[r2SCAN] interstitial O near the a-Al2O3/a-InGaZnO4 interface, on the a-InGaZnO4 side, 0.5 Å from interface 1, bonds: 1 O at charge +2, 2 Ga and 1 Zn at charge -2 (remark: one site in one model; the glass itself may hold the carrier; the same calculation in HSE06 missed its lab check): ε(+2/+1) − E_VBM, a-InGaZnO4 = 0.30 eV, ε(+1/0) − E_VBM, a-InGaZnO4 = 0.54 eV
[HSE06] V_O+NH near the interface of amorphous SiO2 on amorphous InGaZnO4, in the amorphous InGaZnO4, 1.2 Å away from interface 2 (remark: one site in one model; the passivant doesn't stay bonded at the defect; this method missed its lab check): ε(+2/0) − E_VBM, a-InGaZnO4 = 1.07 eV